Simulation summary

the study of a defect (r2SCAN+rVV10, against HSE06's band edges, with one trapped carrier's self-interaction removed) predicts that P_S in tetragonal Zn₃BeS₄ (I-42m, tetragonal) has an E_form (mid-gap Fermi level, growth conditions favoring the defect) of 0.52 eV.
r2SCAN meta-GGA predicts that chalcopyrite magnesium germanium diphosphide has a density ρ of 2.99 g/cm^3, an E_hull (compound itself excluded from the hull) of 5 meV/atom and a crystal binding energy relative to isolated atoms of 3.50 eV atom⁻¹. When MgGeP2 (sphalerite, F-43m) is measured, the density is 2.92 g/cm³ (298 K, X-ray).